Calculated properties

formula; symmetry; functional; remark; energy of mixing from SiSSe and GeSSe in the Cmmm structure [meV/atom]
SiGe3S4Se4; Imm2; SCAN; doubtful: it includes the strain energy of another functional's geometry; 1.137